Simulation summary

Formula; Case; Method; Remark; Shortest adsorbate–surface O–Au distance [Å]; Largest change in d(Mo–O) from the free to the adsorbed molecule [Å]; Largest change in d(Mo–Cl) from the free to the adsorbed molecule [Å]
MoO₂Cl₂ adsorbed on the clean Au(111) surface; coverage 0.86 per nm², intact; r²SCAN+rVV10; the real surface's reconstruction is left out; 2.63; 0.018; 0.007